Computed values

We ran DFT-PBEsol on a (10-11)-oriented slab of Mg8Ag6Sn (around 13 Å in thickness, indices relative to the ordered structure's axes, outermost Ag exchanged for Pd) and found that its mean nearest-neighbour (NN) spacing is 2.709 Å, its thickness excluding van der Waals radii is 10.95 Å and its substituent–host nearest-neighbor distance in the film is 2.585 Å.
When ordered Ba0.5Sr0.125Ca0.375 (#123) is calculated with r2SCAN+D3(BJ), the electronic DOS in a window of about ±0.4 eV centered on the Fermi energy is 1.512 states/eV per atom.
When SnAl2O4 (#40) is calculated with DD-PBE0, the calculated largest energy gap near the Fermi level is 5.672 eV and the calculated HOMO-LUMO gap is 5.672 eV.
When S on the O site (6-fold site) in Li3SbO4 (#13) (x_S = 12.5%) is calculated with DD-r2SCANH, the calculated largest energy gap near the Fermi level is 4.906 eV and the calculated HOMO-LUMO gap is 4.906 eV.
We ran DFT-PBEsol on a (010) film of YbPd2Si (about 10 Å thick, with Ag for the outermost Pd) and found that its work function is 4.00 eV.
We ran DFT-PBEsol on Pd substituting for Cu (next to 6 Ag and 6 Cu) in Ag2Cu7 (R-3) (1 in 28) and found that its substitution energy E_sub is -0.30 eV.
We ran DFT-PBEsol on the Mg3Zn3S5Se (010) surface (#8) (17.7 Å thick film) and found that its electron affinity χ is 3.54 eV.
When As on the Se site (next to 1 Mo and 2 Ti) in a sheet of TiMoSe4 (x_As = 4.17%) is calculated with DFT-PBEsol, the electronic DOS in a window of about ±0.4 eV centered on the Fermi energy is 0.600 states/eV per atom.